Computed values

1. methylated amorphous SiO2 as a model for SiOCH, with 2.8 Si–CH3 nm⁻² and 1.4 OH nm⁻², bis(ethylcyclopentadienyl)ruthenium adsorbed on a full inhibitor layer of octylphosphonic acid (bound by OctPO3H2 + OH* → PC8H18O3* + H2O; 0.7 per nm²), supercell area 1.45 nm², p_gas = 10 Pa: transition-state theory on r²SCAN+rVV10 (remark: not checked against measurements; one patch of a glass that a learned potential made; the slab may have a lower form; with estimated vibrations) log10 of the equilibrium fractional coverage of the molecular (non-dissociated) precursor state at 250 °C, ignoring its reactions -6.6